Simulation summary

With r²SCAN, we obtain for ThBiSb (space group I4/mmm) a formation energy from the elements of -0.80 eV atom⁻¹. With r²SCAN, we obtain for ZrMo2C (space group I4/mmm) a formation energy from the elements of -0.49 eV atom⁻¹.